the decomposition of adsorbed Zn(C$_2$H$_5$)(hfac) to adsorbed Zn(C$_2$H$_5$) and adsorbed hfac on Rh(111) (hfac: hexafluoroacetylacetonate) was studied in RPBE//rev-vdW-DF2 (remark: the reactant is unbound in this method, so this means little), where its activation barrier from the adsorbed reactant equals 0.01 eV.